First-principles data

zincblende GaAs (space group F-43m), chromium-on-gallium substitution (Cr_Ga), 1×10^20 uncharged defects per cm³, each with 3 unpaired electrons | HSE06 (partly with r2SCAN force constants) + T-matrix and Boltzmann transport (remark: the same calculation in r2SCAN missed its lab check; leaves out scattering by the defect's spin or reorientation; rough, as its electronic state depends on the k-points; rough, as an atom is too loosely held to be harmonic) | lattice thermal conductivity (LTC) at T = 200 K 20.7 W/m-K | lattice thermal conductivity (LTC) at T = 400 K 13.8 W/m-K | lattice thermal conductivity (LTC) at T = 600 K 10.2 W/m-K
zincite (ZnO), rhodium-on-zinc substitution (Rh_Zn), 1×10^20 uncharged defects per cm³, each with 3 unpaired electrons, mean over directions | r2SCAN + T-matrix and Boltzmann transport (remark: this method missed its lab check; leaves out scattering by the defect's spin or reorientation) | lattice thermal conductivity (LTC) at T = 200 K 45.7 W/m-K | lattice thermal conductivity (LTC) at T = 400 K 23.5 W/m-K | lattice thermal conductivity (LTC) at T = 600 K 15.4 W/m-K
ZnInGaO4 (space group R3m), Ce on In's site, ordered model, charge +1, no free-carrier scattering, 1e20 defects/cm³, averaged over directions | HSE06 (partly with r2SCAN force constants) + T-matrix and Boltzmann transport (remark: the same calculation in r2SCAN missed its lab check on dopants that give free carriers; the defect's scattering is probably a little low; the real, disordered material conducts heat much less well) | lattice thermal conductivity (LTC) at T = 200 K 37.9 W/m-K | lattice thermal conductivity (LTC) at T = 400 K 16.1 W/m-K | lattice thermal conductivity (LTC) at T = 600 K 10.2 W/m-K
3C-SiC, iron-on-carbon substitution (Fe_C), Q = +3 e, N_unpaired = 3, Fe shifted off the lattice site (quasi-interstitial with adjacent vacancy), free-carrier scattering omitted, N_defect = 1 x 10^20 cm^-3 | HSE06 (partly with r2SCAN force constants) + T-matrix and Boltzmann transport (remark: the same calculation in r2SCAN missed its lab check on dopants that give free carriers; the defect's scattering is probably a little low; leaves out scattering by the defect's spin or reorientation; may not be converged in the phonon mesh; from a small supercell, whose images affect the defect strongly) | lattice thermal conductivity (LTC) at T = 200 K 248 W/m-K | lattice thermal conductivity (LTC) at T = 400 K 144 W/m-K | lattice thermal conductivity (LTC) at T = 600 K 107 W/m-K
α-Al2O3 (space group R-3c), carbon-on-aluminum substitution (C_Al), charge state -1, free-carrier scattering neglected, defect concentration 1 × 10²⁰ cm⁻³, directionally averaged | PBEsol (partly with r2SCAN force constants) + T-matrix and Boltzmann transport (remark: the same calculation in r2SCAN missed its lab check on dopants that give free carriers; the defect's scattering is probably a little low) | lattice thermal conductivity (LTC) at T = 200 K 46.5 W/m-K | lattice thermal conductivity (LTC) at T = 400 K 20.7 W/m-K | lattice thermal conductivity (LTC) at T = 600 K 14.0 W/m-K
wurtzite InN (space group P63mc), oxygen at an interstitial site (O_i), charge state +1, 1 unpaired electron, free-carrier scattering neglected, defect concentration 1×10²⁰ cm⁻³, directionally averaged | HSE06 (partly with r2SCAN force constants) + T-matrix and Boltzmann transport (remark: the same calculation in r2SCAN missed its lab check on dopants that give free carriers; the defect's scattering is probably a little low; leaves out scattering by the defect's spin or reorientation; from a small supercell, whose images affect the defect strongly; rough, as an atom is too loosely held to be harmonic) | lattice thermal conductivity (LTC) at T = 200 K 92.5 W/m-K | lattice thermal conductivity (LTC) at T = 400 K 51.5 W/m-K | lattice thermal conductivity (LTC) at T = 600 K 36.1 W/m-K
zinc-blende InAs (space group F-43m), Gd on In's site, neutral, 1e20 defects/cm³ | HSE06 (partly with r2SCAN force constants) + T-matrix and Boltzmann transport (remark: the same calculation in r2SCAN missed its lab check) | lattice thermal conductivity (LTC) at T = 200 K 19.2 W/m-K | lattice thermal conductivity (LTC) at T = 400 K 10.7 W/m-K | lattice thermal conductivity (LTC) at T = 600 K 7.45 W/m-K
zinc-blende InP (space group F-43m), interstitial Al, charge +2, 1 unpaired electron, no free-carrier scattering, 1e20 defects/cm³ | HSE06 (partly with r2SCAN force constants) + T-matrix and Boltzmann transport (remark: the same calculation in r2SCAN missed its lab check on dopants that give free carriers; the defect's scattering is probably a little low; leaves out scattering by the defect's spin or reorientation) | lattice thermal conductivity (LTC) at T = 200 K 41.8 W/m-K | lattice thermal conductivity (LTC) at T = 400 K 23.1 W/m-K | lattice thermal conductivity (LTC) at T = 600 K 16.2 W/m-K
diamond cubic Si (space group Fd-3m), Mn on Si's site, charge +1, 2 unpaired electrons, no free-carrier scattering, 1e20 defects/cm³ | r2SCAN + T-matrix and Boltzmann transport (remark: this method missed its lab check on dopants that give free carriers; leaves out scattering by the defect's spin or reorientation) | lattice thermal conductivity (LTC) at T = 200 K 111 W/m-K | lattice thermal conductivity (LTC) at T = 400 K 60.0 W/m-K | lattice thermal conductivity (LTC) at T = 600 K 42.5 W/m-K
zincblende BAs, yttrium-on-boron substitution (Y_B), 1×10²⁰ cm⁻³ defects in the +2 charge state, Y displaced from the lattice site on relaxation, without phonon–carrier scattering | HSE06 (partly with r2SCAN force constants) + T-matrix and Boltzmann transport (remark: the same calculation in r2SCAN missed its lab check on dopants that give free carriers; rough, as its electronic state depends on the k-points; the force constants are rough) | lattice thermal conductivity (LTC) at T = 200 K 104 W/m-K | lattice thermal conductivity (LTC) at T = 400 K 72.4 W/m-K | lattice thermal conductivity (LTC) at T = 600 K 60.8 W/m-K